DFT results

[r2SCAN meta-GGA] MoSi₁₅(CN₂)₈N₁₆ (No. 1): shear modulus G = 29 GPa, E-modulus = 78 GPa
[DFT (PBEsol)] L12 ScPt₃(221): E_surf = 2.32 J/m2
[r2SCANh] Cu₁₈MgSc₁₇O₃₆ (No. 164): calculated electronic band gap = 0.00 eV
[r2SCAN meta-GGA] GdFe₄B(112̄2) (No. 191): E_surf = 2.12 J/m2
[r2SCAN meta-GGA] PbPd₂O₄ (No. 88), neutral vacant O site (Va_O): vacancy-induced Δμ_tot = 0.04 μB
[r2SCAN meta-GGA] PbBi₈Ge₅O₂₄ (No. 82): mass density = 7.24 g cm⁻³, decomposition energy (negative if stable) = 25 meV atom⁻¹, atomisation energy per atom = 4.36 eV per atom
[r2SCAN meta-GGA] Ba2GdO4 (I4/mmm): shear modulus G = 43 GPa, E-modulus = 110 GPa
[r2SCAN meta-GGA] GdICl₂ (No. 11) (remark: the magnetic order is undecided): max. atomic moment = 6.98 μB, saturation magnetization = 0.68 T, magnetic energy difference ΔE = E_other − EFM (lowest-energy other order) = 0.0 meV per magnetic atom
[the study of adsorption in HSE06+D4 (starting from r2SCAN's structures)] Ta₄GaB(100) (No. 124): hydrogen adsorption energy E_ads at the HSE06-D4 level = -1.22 eV
[r2SCAN meta-GGA] beta-Ca₃Al₂N₄(100): E_surf = 1.14 J/m2
[r2SCAN meta-GGA] CeMoN2 (Pnma), neutral N vacancy, N-rich: defect formation energy = 2.67 eV
[r2SCAN meta-GGA] Sc2MgHf (Pmmn), (101) surface, slab: large: r²SCAN adsorption energy of O = -3.77 eV
[the study of a defect (r2SCAN+rVV10, against HSE06's band edges)] C₅H₇ON₃S·3H₂O (No. 2), substitutional Cr impurity at the C site (Cr_C): ΔHf of the defect at EF = E_VBM + Eg/2 in its most favorable growth limit = 3.43 eV
[r2SCAN meta-GGA] NaGdCu₂P₂ (No. 164): formation energy from the elements = -0.84 eV per atom
[r2SCAN meta-GGA] V4C3 (Cmmm): formation energy from the elements = -0.58 eV per atom
[r2SCAN+rVV10] CaCd11Zn4Se16 (I-42m): mass density = 5.36 g cm⁻³, decomposition energy (negative if stable) = 38 meV atom⁻¹, atomisation energy per atom = 2.90 eV per atom
[r2SCAN meta-GGA] Li3V6O16 (Pm), (10-2) surface: E_surf = 0.49 J/m2
[r2SCAN meta-GGA] Ba5Co5O14 (P-3m1): elongation of the equilibrium morphology = 1.01, equilibrium morphology flatness = 1, mean surface energy of the equilibrium morphology = 0.86 J/m2, nanoparticle formation energy (size 5 nm) = -1.972 eV per atom, ECS sphericity = 0.92
[r2SCAN meta-GGA] ZrNbC₂ (No. 166), isolated N solute atom: ΔH_sol(N on C site) = -1.75 eV, solution energy of N on the C site at saturation = 0.40 eV, misfit volume of substitutional nitrogen on the carbon sublattice = -1.2 Å^3
[DFT (PBEsol)] V₂IrB₂(031) (No. 58): E_vac − EF = 4.95 eV
[r2SCAN meta-GGA] GdCo₃Ga₂ (No. 191): mass density = 8.76 g cm⁻³, decomposition energy (negative if stable) = 81 meV atom⁻¹, atomisation energy per atom = 4.27 eV per atom, DOS at EF = 0.66 per eV per atom
[r2SCAN meta-GGA] Pd₃Au₁₃(111) (No. 38): E_surf = 1.00 J/m2
[r2SCAN+rVV10] Hg₂SiTe₄(100) (No. 82): E_surf = 0.56 J/m2
[r2SCAN meta-GGA] AgGaAl2 (R-3m): magnetic moment = 0.00 μB/atom